First-principles data

With PBEsol+U, we obtain for As substituting for O (site 2 of 7) in Mg2V2O7 [P-1] (3.57% As) a net spin moment of the cell of 2.999 μB and a largest spin moment on one atom of 1.065 μB. Calculations on a neutral H vacancy (2-fold site) in Rb2CrH5 [P4/mmm] (32-atom cell) with GGA-PBEsol (remark: not the ground state) yield a net spin moment of the cell of 13 μB and a largest spin moment on one atom of 2.476 μB. Calculations on Ge at the B position (Ge_B) in BC4N4Rb [I4_1/a, no. 88] (1-in-4 replacement) with r²SCAN+rVV10 yield a net spin moment of the cell of 1 μB. Calculations on S at the Cl position (S_Cl) in a sheet of ClLiO2 (1-in-8 replacement) with GGA-PBEsol yield a net spin moment of the cell of 1 μB. Calculations on a neutral Cu interstitial defect (Cu_i) in MgS3Te2Zn4 [Cm, no. 8] (30 atoms/cell) with SCAN+rVV10 (remark: doubtful: the moment doesn't fit the electron count, so bands are partly filled on this k-mesh) yield a net spin moment of the cell of 0.873 μB and a largest spin moment on one atom of 0.072 μB. Calculations on a neutral Co-on-Nb antisite (Co_Nb) in CoNbTe2 [P3m1, no. 156] (36 atoms/cell) with r²SCAN+rVV10 yield a net spin moment of the cell of 4 μB and a largest spin moment on one atom of 2.112 μB. With GGA-PBEsol, we obtain for Ru at the Cu position (Ru_Cu) in stannite Cu2GeSe4Zn [I-42m, no. 121] (1-in-8 replacement) (remark: doubtful) a net spin moment of the cell of 0.406 μB and a largest spin moment on one atom of 0.188 μB. With GGA-PBEsol, we obtain for Ni at the Pd position (Ni_Pd) in CoHfInPd [F-43m, no. 216] (1-in-8 replacement) (remark: doubtful) a net spin moment of the cell of 3.438 μB. Calculations on Al at the Li position (Al_Li) in ilmenite-type LiNbO3 [R-3, no. 148] (1-in-8 replacement) with AM05 yield a net spin moment of the cell of 1.951 μB and a largest spin moment on one atom of 0.257 μB. With r²SCAN, we obtain for Ta at the Ti position (Ta_Ti) (site 3 of 3) in layered Li2O7Ti3 (1-in-12 replacement) (remark: doubtful) a net spin moment of the cell of 0.333 μB and a largest spin moment on one atom of 0.100 μB. With DD-RSH-CAM, we obtain for Hg substituting for In (4-fold site) in In3AlSe6 [Cm] (1 in 12) (remark: doubtful) a net spin moment of the cell of 1 μB. With r²SCAN, we obtain for Mn substituting for Zn (site 1 of 2) in MgCd3Zn2O6 [Cm] (1 in 4) a net spin moment of the cell of 4.958 μB and a largest spin moment on one atom of 4.081 μB. Calculations on Ti substituting for Ga in InGaAsSb [P3m1] (1 in 9) with GGA-PBEsol (remark: doubtful: the moment doesn't fit the electron count, so bands are partly filled on this k-mesh) yield a net spin moment of the cell of 0.750 μB and a largest spin moment on one atom of 0.589 μB. Calculations on a neutral Li vacancy (V_Li) in La2LiO6Sb [P2_1/c, no. 14] (40 atoms/cell) with r²SCAN yield a net spin moment of the cell of 1 μB and a largest spin moment on one atom of 0.092 μB. Calculations on a neutral Te interstitial in BaFeTeO6 [P312] (27-atom cell) with AM05 yield a net spin moment of the cell of 11.93 μB and a largest spin moment on one atom of 3.457 μB. Calculations on a neutral Cu interstitial in YSc2AlO6 [R3] (40-atom cell) with MGGAC yield a net spin moment of the cell of 1 μB and a largest spin moment on one atom of 0.342 μB. With r²SCAN, we obtain for As at the Se position (As_Se) (next to 1 Hg and 3 Zn) in HgSe2Te2Zn3 [R3m, no. 160] (12.5% As substitution) (remark: doubtful: the moment doesn't fit the electron count, so bands are partly filled on this k-mesh) a net spin moment of the cell of 0.556 μB and a largest spin moment on one atom of 0.084 μB. Calculations on FeIn7Se8 [Pm, no. 6] (middle dopant pair) with r²SCAN+D3(BJ) yield a net spin moment of the cell of 8 μB and a largest spin moment on one atom of 3.461 μB. Calculations on N substituting for O (site 2 of 8) in SiO2 [C2/m] (1 in 24) with GGA-PBEsol yield a net spin moment of the cell of 1 μB and a largest spin moment on one atom of 0.564 μB. Calculations on N at the O position (N_O) (site 3 of 3) in α-BaO8P2Zr [C2/m, no. 12] (1-in-24 replacement) with r²SCAN+D3(BJ) yield a net spin moment of the cell of 1 μB and a largest spin moment on one atom of 0.558 μB. Calculations on Hf at the Ni position (Hf_Ni) in wolframite-type MoNiO4 (1-in-4 replacement) with r²SCAN+rVV10 (remark: not the ground state) yield a net spin moment of the cell of 4 μB and a largest spin moment on one atom of 1.583 μB. Calculations on a neutral Se vacancy (V_Se) in CaFeOSe [P2_1, no. 4] (32 atoms/cell) with EV93 yield a net spin moment of the cell of 0.001 μB and a largest spin moment on one atom of 3.311 μB. Calculations on Y at the Sr position (Y_Sr) in Cu3Ge4MnSr2 [C222, no. 21] (1-in-6 replacement) with r²SCAN (remark: doubtful) yield a net spin moment of the cell of 10.5 μB. Calculations on a neutral S vacancy (V_S) (site 4 of 4) in Cu4MnS7Si2 [P1, no. 1] (28 atoms/cell) with r²SCAN yield a net spin moment of the cell of 10 μB and a largest spin moment on one atom of 4.389 μB.